compound & symmetry & functional & result \\
\hline
NiPd & P-6m2 & revTPSS & net spin moment 0.54 μB per atom \\
ZnSiPBi & R3m & PBE & lattice parameter a 4.062 Å; length of lattice vector c 21.12 Å; volumetric mass density 5.502 g cm⁻³; mean nearest-neighbor separation 2.456 Å; shortest P–X distance (X in the first shell) 2.347 Å; longest P bond length in the first coordination shell 2.440 Å \\